Computed values

r2SCAN meta-GGA gives PtAlSi (F-43m) a partial DOS of Pt 5d states at EF per eV and Pt atom of 0.15, a partial DOS of Al 3p states at EF per eV and Al atom of 0.22 and a partial DOS of Si 3p states at EF per eV and Si atom of 0.38.
r²SCAN+rVV10 gives Ba2ZnSe3 (Pnma) a shear modulus of elasticity of 24.3 GPa, a tensile modulus of 61.2 GPa, a Poisson's coefficient ν of 0.26, a mass density of 5.42 g/cm3, a hydrostatic bulk modulus of 42.2 GPa and a universal anisotropy of 0.24.
r2SCAN meta-GGA predicts that CrB2 (P63/mmc) has a free-carrier plasma energy without interband screening of 3.84 eV, a solar absorptance of an opaque sample of 48 %, a light transmittance τv of a 10 nm layer of 27 % and an average imaginary part of the interband relative permittivity (800–2500 nm) of 34.
r2SCAN meta-GGA gives BaSiTeO6 (P-31c) a principal EFG component Vzz at the Ba site of -18.2 ×10²¹ V/m², an asymmetry parameter of the electric field gradient at Ba of 0.00, a magnitude of e²qQ/h at the Ba site of 104 MHz, a max. NQR freq. (Ba) of 52.0 MHz, a principal EFG component Vzz at the Si site of 0.04 ×10²¹ V/m² and an asymmetry parameter of the electric field gradient at Si of 0.00.
r²SCAN+U gives CaMnTi(PO4)3 (Cc) a cell volume per atom of 12.8 Å^3/atom.
r2SCAN meta-GGA gives Ca2ZnSnF8 (P2/m) a theoretical VBM–CBM gap of 3.62 eV.
r2SCAN meta-GGA predicts that Ta5Ge3 (I4/mcm) (remark: metallic, and in good metals electrons carry most of the heat) has an electronic contribution to the thermal conductivity at room temperature (Wiedemann–Franz law) of 22 W/mK, a B/G of 1.81, a longitudinal wave velocity of 5.14 km/s, a transverse elastic wave velocity vt of 2.90 km/s, an average speed of sound of 3.22 km/s, a ΘD of 377 K and a minimum lattice thermal conductivity of 0.94 W/mK.
r2SCAN meta-GGA gives Tb3Ni13B2 (P6/mmm) a maximum atomic-sphere spin moment excluding 4f moments of 0.49 μ_B.
r2SCAN meta-GGA predicts that Fe14GaSi (P4/mmm) has a formation enthalpy of -0.04 eV per atom.
r²SCAN+rVV10 predicts that AgSeO3 (P-1) has a number of electrons in occupied 4d states per Ag atom of 9.5, an occupied Ag 4d band center relative to the valence band maximum of -2.81 eV, a number of electrons in occupied 4p states per Se atom of 2.1, an occupied Se 4p band center relative to the valence band maximum of -5.12 eV, a number of electrons in occupied 2p states per O atom of 4.9 and an occupied O 2p band center relative to the valence band maximum of -3.34 eV.
r2SCAN meta-GGA gives CuNbS3 (Pnma) a cell volume per atom of 20.0 Å^3/atom.
r2SCAN meta-GGA gives TiCr3Al2C2 (P3m1) a net spin moment of 0.00 μB per atom.
r²SCAN+rVV10 gives ordered Y2Se2.5S0.5 (C2/m) a number of electrons in occupied 4d states per Y atom of 1.8, a number of electrons in occupied 4p states per Se atom of 4.7, an occupied Se 4p band center relative to the valence band maximum of -1.90 eV, a number of electrons in occupied 3p states per S atom of 4.8 and an occupied S 3p band center relative to the valence band maximum of -3.62 eV.
r2SCAN meta-GGA gives Mn3CoAs2 (P-4m2) a largest sphere-integrated spin magnetisation of 3.95 μ_B.
r2SCAN meta-GGA gives In5Sn (R32) an ε2 at 0.5 eV excluding the intraband (Drude) term of 199, an ε2 at 0.75 eV excluding the intraband (Drude) term of 116, an ε2 at 1 eV excluding the intraband (Drude) term of 66, an ε2 at 1.25 eV excluding the intraband (Drude) term of 44, an ε2 at 1.5 eV excluding the intraband (Drude) term of 30 and an ε2 at 2 eV excluding the intraband (Drude) term of 13.
r2SCAN meta-GGA gives Sc2Ni2Ga (Immm) an optical absorption per unit volume of a small spherical particle in water between 400 and 700 nm of 16 μm²/μm³ and an optical absorption per unit volume of a small spherical particle in water between 700 and 1350 nm of 6.5 μm²/μm³.
r2SCAN meta-GGA predicts that Mo3Pt2N (P4132) has a Fermi-level density of states g(EF) in the presence of SOC of 0.26 per eV per atom.
r2SCAN meta-GGA predicts that Ca2Ta2O7 (Cmc21) has a mass density of 6.38 g/cm3.
r2SCAN meta-GGA gives Li3VO4 (Pnma) a theoretical dE_g^dir/d ln V of -0.70 eV and a hydrostatic bulk modulus of 65.6 GPa.
r2SCAN meta-GGA predicts that La3AlGe2 (Pnma) has an avg. Bader charge (La) of 1.20 e, an avg. Bader charge (Al) of 0.49 e and an avg. Bader charge (Ge) of -2.05 e.
r2SCAN meta-GGA gives Fe3PdSb8 (P2/m) (remark: metallic, and in good metals electrons carry most of the heat) a B/G of 1.46, a longitudinal wave velocity of 4.45 km/s, a transverse elastic wave velocity vt of 2.66 km/s, an average speed of sound of 2.95 km/s, a ΘD of 316 K and a minimum lattice thermal conductivity of 0.71 W/mK.
r2SCAN meta-GGA gives Ba8Ag2Al (Cm) a cell volume per atom of 50.4 Å^3/atom.
r²SCAN+rVV10 predicts that CaC2S2O6F6 (R-3) has a number of electrons in occupied 2p states per C atom of 1.6, an occupied C 2p band center relative to the valence band maximum of -7.58 eV, a number of electrons in occupied 3p states per S atom of 1.6, an occupied S 3p band center relative to the valence band maximum of -6.33 eV, a number of electrons in occupied 2p states per O atom of 4.9 and an occupied O 2p band center relative to the valence band maximum of -2.45 eV.
r2SCAN meta-GGA gives C14 Laves phase DyMg2 (P63/mmc) an ε2 at 0.5 eV excluding the intraband (Drude) term of 109, an ε2 at 0.75 eV excluding the intraband (Drude) term of 59, an ε2 at 1 eV excluding the intraband (Drude) term of 34, an ε2 at 1.25 eV excluding the intraband (Drude) term of 19, an ε2 at 1.5 eV excluding the intraband (Drude) term of 11 and an ε2 at 2 eV excluding the intraband (Drude) term of 9.9.
r2SCAN meta-GGA predicts that Sc6RhGa5 (Cmmm) has an avg. Bader charge (Sc) of 1.44 e, an avg. Bader charge (Rh) of -1.91 e and an avg. Bader charge (Ga) of -1.34 e.
r²SCAN+U predicts that KBa2UO5 (Immm) has an avg. Bader charge (K) of 0.87 e, an avg. Bader charge (Ba) of 1.53 e, an avg. Bader charge (U) of 2.75 e and an avg. Bader charge (O) of -1.33 e.
r²SCAN+rVV10 predicts that CsTlTiCl6 (P312) has a ΔE(VB1–VB2) of 0.52 eV.
r2SCAN meta-GGA predicts that VW4Cr3 (P4/mmm) has a shear modulus of elasticity of 126 GPa, a tensile modulus of 330 GPa, a Poisson's coefficient ν of 0.31, a mass density of 14.1 g/cm3, a hydrostatic bulk modulus of 289 GPa and a universal anisotropy of 0.21.
r2SCAN meta-GGA predicts that NiPdSn (P21/m) has a cell volume per atom of 15.6 Å^3/atom.
r²SCAN+U gives MgFe2AsO4 (C2/c) a partial DOS of Fe 3d states at EF per eV and Fe atom of 0.005, a partial DOS of As 4s states at EF per eV and As atom of 0.014, a partial DOS of As 4p states at EF per eV and As atom of 0.076 and a partial DOS of O 2p states at EF per eV and O atom of 0.009.
r²SCAN+rVV10 gives TlCaAcCl6 (P-31c) an avg. Bader charge (Tl) of 0.79 e, an avg. Bader charge (Ca) of 1.60 e, an avg. Bader charge (Ac) of 2.27 e and an avg. Bader charge (Cl) of -0.78 e.
HSE06 hybrid DFT predicts that K4Ce3PmS8 (R-3m) (remark: 4f levels left out) has a theoretical VBM–CBM gap of 2.90 eV.